Calculated properties

When HfZrSe3Te (Pm) is calculated with r²SCAN+rVV10, the volume is 27 Å³/atom.

We ran rVV10 on C11H17NO3 (P1) (at 4 GPa) and found that its calculated smallest direct gap is 4.194 eV.

We ran SevenNet-l3i5 (machine-learned potential) on NaZr3O6 (Cm) and found that its shear modulus (Hill average) is 37.20 GPa, its Young's modulus (Hill average) is 102.7 GPa, its Poisson's ratio (Hill average) is 0.380, its longitudinal speed of sound in a polycrystal is 6.300 km/s, its transverse speed of sound in a polycrystal is 2.768 km/s and its elastic Debye temperature is 391.4 K.

We ran DFT (PBEsol) on IrNi5 (C2/m) (+1.6% uniaxial strain along [001]) and found that its calculated band gap is 0.0 eV.

We ran DFT (LDA) on Sr2ZrO2Te2 (I4/mmm) and found that its elastic constant C13 is 24.01 GPa, its elastic constant C33 is 74.21 GPa, its elastic constant C44 is 34.82 GPa, its Poisson's ratio (Hill average) is 0.211, its longitudinal speed of sound in a polycrystal is 4.639 km/s and its transverse speed of sound in a polycrystal is 2.806 km/s.

We ran hybrid DFT (HSE06) on ScZr2NbC4 (P2/m) and found that its density of states within about 0.4 eV of the Fermi level is 0.123 states/eV per atom.

When C8H26Al2N4 (P-1) is calculated with mBEEF, the mean electron mass is 1.16 m_e.

When ZrRu5Si4 (P4/mmm) is calculated with hybrid DFT (HSE06), the energy of formation is -0.8 eV/atom.